First-principles data

transition-state theory on ωB97M-V//r2SCAN+rVV10 gives the reaction Si-H* + Ru(EtCp)2 → Si-Ru(EtCp)* + EtCpH (Ru(EtCp)2 = bis(ethylcyclopentadienyl)ruthenium) on β-Si3N4(0001) with 6.0 Si-H and 6.0 NH per nm² (1.50 nm² cell, gas at 10 Pa) (remark: r2SCAN+rVV10 missed its lab check on sticking probabilities) a log10 of the net rate per site in s⁻¹, ignoring competing reactions (150 °C) of -28.6, a log10 of the net rate per site in s⁻¹, ignoring competing reactions (250 °C) of -23.3, a log10 of the net rate per site in s⁻¹, ignoring competing reactions (350 °C) of -19.7 and a log10 of the net rate per site in s⁻¹, ignoring competing reactions (450 °C) of -17.1.
transition-state theory on rev-vdW-DF2//r2SCAN+rVV10 predicts that the reaction Ru(tmm)(CO)3 → Ru(tmm)(CO)2* + CO (Ru(tmm)(CO)3 = tricarbonyl(trimethylenemethane)ruthenium) at a full inhibitor layer of (3-aminopropyl)triethoxysilane (bound by APTES + H* → SiC7H18NO2* + C2H6O; 0.7 per nm²) on methylated amorphous SiO2 (a model of SiOCH), with 2.8 Si-CH3 and 1.4 OH per nm² (1.45 nm² cell, gas at 10 Pa) (remark: not checked against measurements; one patch of a glass that a learned potential made; the slab may have a lower form; with estimated vibrations) has a log10 of the net rate per site in s⁻¹, ignoring competing reactions (150 °C) of -17.6, a log10 of the net rate per site in s⁻¹, ignoring competing reactions (250 °C) of -14.3 and a log10 of the net rate per site in s⁻¹, ignoring competing reactions (350 °C) of -12.1.
transition-state theory on ωB97M-V//r2SCAN+rVV10 predicts that the reaction [C8H17S]* + HfCp(NMe2)3 → NMe2* + [C8H17S]Hf(C5H5)(NMe2)2 (HfCp(NMe2)3 = (cyclopentadienyl)tris(dimethylamido)hafnium) at a full inhibitor layer of 1-octanethiol (bound by OctSH + OH* → C8H17S* + H2O; 4.2 per nm²), less one molecule per cell, on a-HfO₂ (6.7 OH/nm²) (in-plane cell area 1.19 nm², pressure of the gas 10 Pa) (remark: not checked against measurements; from a constrained structure, not a true saddle; one patch of a glass that a learned potential made; the separated products may be too high; with estimated vibrations) has a log10 of the net rate per site in s⁻¹, ignoring competing reactions (150 °C) of -7.9, a log10 of the net rate per site in s⁻¹, ignoring competing reactions (250 °C) of -7.8 and a log10 of the net rate per site in s⁻¹, ignoring competing reactions (350 °C) of -7.7.
transition-state theory on r2SCAN+rVV10 gives the reaction O-H* + MoCl5 → O-MoCl4* + HCl at a full inhibitor layer of acetylacetone (enol) (bound by Hacac + OH* → C5H7O2* + H2O; 3.6 per nm²), less one molecule per cell, on amorphous Al2O3 with 7.2 OH per nm² (1.11 nm² cell, gas at 10 Pa) (remark: not checked against measurements; a product has no bond to the surface, and might desorb; a surface atom is drawn up, over an unknown barrier; from a constrained structure, not a true saddle; one patch of a glass that a learned potential made; the slab has a lower form; the top may be a constrained point on the way into the layer; with estimated vibrations) a log10 of the net rate per site in s⁻¹, ignoring competing reactions (250 °C) of 2.3, a log10 of the net rate per site in s⁻¹, ignoring competing reactions (400 °C) of 1.7 and a log10 of the net rate per site in s⁻¹, ignoring competing reactions (550 °C) of 1.3.
transition-state theory on optB88-vdW//r2SCAN+rVV10 predicts that the reaction MoCl5 → MoCl4* + Cl* on Cu(110) (clean surface) (in-plane cell area 1.08 nm², pressure of the gas 10 Pa) (remark: r2SCAN+rVV10 missed its lab check on sticking probabilities; the saddle may be that of another motion) has a log10 of the net rate per site in s⁻¹, ignoring competing reactions (150 °C) of 4.2, a log10 of the net rate per site in s⁻¹, ignoring competing reactions (250 °C) of 4.1, a log10 of the net rate per site in s⁻¹, ignoring competing reactions (350 °C) of 4.0 and a log10 of the net rate per site in s⁻¹, ignoring competing reactions (450 °C) of 3.8.
transition-state theory on r2SCAN+rVV10 gives the reaction Ru(cymene)(chd) → Ru(cymene)* + chd* (Ru(cymene)(chd) = (1,3-cyclohexadiene)(p-cymene)ruthenium) at a full inhibitor layer of acetic acid (bound by AcOH → C2H3O2* + ½ H2; 5.6 per nm²) on bare TiN(100) slab (in-plane cell area 1.78 nm², pressure of the gas 10 Pa) (remark: not checked against measurements; a surface atom is drawn up, over an unknown barrier; from a constrained structure, not a true saddle; its electronic state is in doubt; the final products' energy is unknown; the inhibitors move aside, over an unknown barrier; with estimated vibrations) a log10 of the net rate per site in s⁻¹, ignoring competing reactions (150 °C) of -71.5, a log10 of the net rate per site in s⁻¹, ignoring competing reactions (250 °C) of -58.3 and a log10 of the net rate per site in s⁻¹, ignoring competing reactions (350 °C) of -49.3.
transition-state theory on rev-vdW-DF2//r2SCAN+rVV10 predicts that the reaction [C4H9S]* + ZrCl4 → Cl* + [C4H9S]ZrCl3* at a full inhibitor layer of butanethiol (bound by BuSH → C4H9S* + ½ H2; 6.1 per nm²), less one molecule per cell, on W(110) (clean surface) (in-plane cell area 1.48 nm², pressure of the gas 10 Pa) (remark: not checked against measurements; from a constrained structure, not a true saddle; the reference layer relaxed to a lower form; the top may be a constrained point on the way into the layer; with estimated vibrations) has a log10 of the net rate per site in s⁻¹, ignoring competing reactions (150 °C) of -9.4, a log10 of the net rate per site in s⁻¹, ignoring competing reactions (250 °C) of -7.7 and a log10 of the net rate per site in s⁻¹, ignoring competing reactions (350 °C) of -6.5.
transition-state theory on optB88-vdW//r2SCAN+rVV10 gives the reaction Ru(C6H6)(chd·H)* + H2 → RuH(C6H6)* + chd·H2 on Si(100)-(2×1), with one H on each dimer atom, carrying the product of Si-H* + Ru(C6H6)(chd) → Si-Ru(C6H6)(chd·H)* (in-plane cell area 1.18 nm², pressure of the gas 10 Pa) (remark: not checked against measurements; a higher saddle may lie on the way; a lower path may exist; the saddle covers only part of the step) a log10 of the net rate per site in s⁻¹, ignoring competing reactions (150 °C) of -6.4, a log10 of the net rate per site in s⁻¹, ignoring competing reactions (250 °C) of -4.4, a log10 of the net rate per site in s⁻¹, ignoring competing reactions (350 °C) of -3.0 and a log10 of the net rate per site in s⁻¹, ignoring competing reactions (450 °C) of -2.0.
transition-state theory on optB88-vdW//r2SCAN+rVV10 gives the reaction C4H9S* + H2 → BuSH + H* at a full inhibitor layer of butanethiol (bound by BuSH → C4H9S* + ½ H2; 5.9 per nm²) on bare Mo(110) (1.54 nm² cell, gas at 10 Pa) (remark: r2SCAN+rVV10 missed its lab check on layers' densities and losses; a higher saddle may lie on the way; an upper limit; the loss may only thin the layer) a log10 of the net rate per site in s⁻¹, ignoring competing reactions (150 °C) of -15.1, a log10 of the net rate per site in s⁻¹, ignoring competing reactions (250 °C) of -10.6, a log10 of the net rate per site in s⁻¹, ignoring competing reactions (350 °C) of -7.6 and a log10 of the net rate per site in s⁻¹, ignoring competing reactions (450 °C) of -5.4.
transition-state theory on rev-vdW-DF2//r2SCAN+rVV10 gives the reaction Ru(tmm)(CO)3 → Ru(tmm)(CO)2* + CO* (Ru(tmm)(CO)3 = tricarbonyl(trimethylenemethane)ruthenium) at a full inhibitor layer of octylphosphonic acid (bound by OctPO3H2 → PC8H18O3* + ½ H2; 5.7 per nm²), less one molecule per cell, on Ru(0001) (clean surface) (in-plane cell area 1.57 nm², pressure of the gas 10 Pa) (remark: not checked against measurements; from a constrained structure, not a true saddle; the final products' energy is unknown; the inhibitors move aside, over an unknown barrier; the reference layer relaxed to a lower form; with estimated vibrations) a log10 of the net rate per site in s⁻¹, ignoring competing reactions (150 °C) of -57.5, a log10 of the net rate per site in s⁻¹, ignoring competing reactions (250 °C) of -46.7 and a log10 of the net rate per site in s⁻¹, ignoring competing reactions (350 °C) of -39.4.
transition-state theory on optB88-vdW//r2SCAN+rVV10 gives the reaction O-[C3H9Si]* + Ru(EtCp)2 → O-Ru(EtCp)* + [C3H9Si]EtCp (Ru(EtCp)2 = bis(ethylcyclopentadienyl)ruthenium) at a full inhibitor layer of (dimethylamino)trimethylsilane (bound by SiMe3(NMe2) + H* → SiC3H9* + C2H7N; 2.8 per nm²), less one molecule per cell, on hydroxylated w-ZnO(0001) with 5.6 bridging OH nm⁻² (in-plane cell area 1.44 nm², pressure of the gas 10 Pa) (remark: not checked against measurements; from a constrained structure, not a true saddle; the final products' energy is unknown; the polar slab has an unscreened field; with estimated vibrations) a log10 of the net rate per site in s⁻¹, ignoring competing reactions (150 °C) of -45.4, a log10 of the net rate per site in s⁻¹, ignoring competing reactions (250 °C) of -37.0 and a log10 of the net rate per site in s⁻¹, ignoring competing reactions (350 °C) of -31.2.
transition-state theory on r2SCAN+rVV10 gives the reaction O-H* + Ru(EtCp)2 → O-Ru(EtCp)* + EtCpH (Ru(EtCp)2 = bis(ethylcyclopentadienyl)ruthenium) at a full inhibitor layer of (dimethylamino)trimethylsilane (bound by SiMe3(NMe2) + H* → SiC3H9* + C2H7N; 2.8 per nm²) on model of the native oxide film on cobalt, wurtzite CoO(0001) with bridging OH at a surface density of 5.7 nm⁻² (in-plane cell area 1.40 nm², pressure of the gas 10 Pa) (remark: not checked against measurements; from a constrained structure, not a true saddle; the final products' energy is unknown; with estimated vibrations) a log10 of the net rate per site in s⁻¹, ignoring competing reactions (150 °C) of -60.2, a log10 of the net rate per site in s⁻¹, ignoring competing reactions (250 °C) of -48.9 and a log10 of the net rate per site in s⁻¹, ignoring competing reactions (350 °C) of -41.2.
transition-state theory on optB88-vdW//r2SCAN+rVV10 predicts that the reaction HfCl4 → HfCl3* + Cl* at a full inhibitor layer of butanethiol (bound by BuSH + OH* → C4H9S* + H2O; 5.8 per nm²) on hydroxylated hexagonal La₂O₃(0001) (10.0 OH/nm²) (in-plane cell area 1.20 nm², pressure of the gas 10 Pa) (remark: not checked against measurements; an unconfirmed saddle; includes a rearrangement of the surface; other bonds change too; the inhibitors move aside, over an unknown barrier; the product can fall back, so it assumes a further step that takes 1 s; the slab has a lower form; the surface has many forms, and lower ones may exist; with estimated vibrations) has a log10 of the net rate per site in s⁻¹, ignoring competing reactions (150 °C) of -28.7, a log10 of the net rate per site in s⁻¹, ignoring competing reactions (250 °C) of -25.9 and a log10 of the net rate per site in s⁻¹, ignoring competing reactions (350 °C) of -24.0.
transition-state theory on rev-vdW-DF2//r2SCAN+rVV10 gives the reaction [C5H4N]* + MoO2Cl2 → Cl* + [C5H4N]MoO2Cl* at a full inhibitor layer of pyridine (bound by pyridine → C5H4N* + ½ H2; 4.2 per nm²) on Pt(111) (clean surface) (in-plane cell area 1.67 nm², pressure of the gas 10 Pa) (remark: not checked against measurements; an unconfirmed saddle; the adsorbed precursor is ionized, so this holds only at about one per cell; the product can fall back, so it assumes a further step that takes 1 s; with estimated vibrations) a log10 of the net rate per site in s⁻¹, ignoring competing reactions (250 °C) of -20.3, a log10 of the net rate per site in s⁻¹, ignoring competing reactions (400 °C) of -18.7 and a log10 of the net rate per site in s⁻¹, ignoring competing reactions (550 °C) of -17.6.
transition-state theory on optB88-vdW//r2SCAN+rVV10 gives the reaction O-H* + Ru(PhEt)(Et-chd) → O-Ru(Et-chd)(PhEt·H)* (Ru(PhEt)(Et-chd) = (1-ethyl-1,4-cyclohexadiene)(ethylbenzene)ruthenium) on amorphous WO₃ with 4.1 × 10¹⁴ OH/cm² (model of W native oxide) (in-plane cell area 1.46 nm², pressure of the gas 10 Pa) (remark: r2SCAN+rVV10 missed its lab check on sticking probabilities; a lower path may exist; an electron probably moves on adsorption; crowded by its periodic images; one patch of a glass that a learned potential made; the adsorbed molecule is an ion; the path runs on past a lower product; the product can fall back, so it assumes a further step that takes 1 s; with estimated vibrations) a log10 of the net rate per site in s⁻¹, ignoring competing reactions (150 °C) of -4.7, a log10 of the net rate per site in s⁻¹, ignoring competing reactions (250 °C) of -3.9, a log10 of the net rate per site in s⁻¹, ignoring competing reactions (350 °C) of -3.7 and a log10 of the net rate per site in s⁻¹, ignoring competing reactions (450 °C) of -5.0.
transition-state theory on optB88-vdW//r2SCAN+rVV10 predicts that the reaction Mo(NtBu)2(NMe2)* + H2 → MoH(NtBu)(NHtBu)(NMe2)* on amorphous MoO3 with 4.1 OH per nm² (a model of molybdenum's native oxide), carrying the product of O-H* + Mo(NtBu)2(NMe2)2 → O-Mo(NtBu)2(NMe2)* + HNMe2 (in-plane cell area 1.46 nm², pressure of the gas 10 Pa) (remark: not checked against measurements; from a constrained structure, not a true saddle; one patch of a glass that a learned potential made; the product can fall back, so it assumes a further step that takes 1 s; with estimated vibrations) has a log10 of the net rate per site in s⁻¹, ignoring competing reactions (150 °C) of -10.4, a log10 of the net rate per site in s⁻¹, ignoring competing reactions (250 °C) of -7.9, a log10 of the net rate per site in s⁻¹, ignoring competing reactions (350 °C) of -8.0 and a log10 of the net rate per site in s⁻¹, ignoring competing reactions (450 °C) of -8.3.
transition-state theory on r2SCAN+rVV10 predicts that the reaction MoO2Cl2 → MoOCl2* + O* at a full inhibitor layer of butylphosphonic acid (bound by BuPO3H2 → PC4H10O3* + ½ H2; 5.4 per nm²) on bare Co(0001) (1.47 nm² cell, gas at 10 Pa) (remark: not checked against measurements; a higher saddle may lie on the way; an unconfirmed saddle; the inhibitors move aside, over an unknown barrier; the product can fall back, so it assumes a further step that takes 1 s; the top may be a constrained point on the way into the layer; with estimated vibrations) has a log10 of the net rate per site in s⁻¹, ignoring competing reactions (250 °C) of -23.4, a log10 of the net rate per site in s⁻¹, ignoring competing reactions (400 °C) of -18.6 and a log10 of the net rate per site in s⁻¹, ignoring competing reactions (550 °C) of -17.4.